According to HSE06 hybrid DFT, MoSi2-type Ti2Zn has a lowest optical-branch frequency at the BZ center (negative for an imaginary mode) of 194.5 cm^-1.